Simulation summary

With r²SCAN+rVV10, we obtain for ordered GeS0.25Se0.75 (space group #6) (+1% uniaxial strain along [010]) a longest distance from Se to its first shell of neighbours of 2.565 Å and a mean transverse strain of -0.458 %. Calculations on CsK2TlCl4 (space group P2/m) with LDA yield a volume of 31 Å³ per atom. With PBEsol, we obtain for FePt2Ni (space group P4/mmm) (+1.5% biaxial strain in the (001) plane, other dimensions held) a magnetic moment of 1.2 μB per atom. With rVV10, we obtain for C5H11NO2 (space group #14) (at 6 GPa) (remark: doubtful: two programs disagree under rVV10) an electron effective mass of 3.94 electron masses.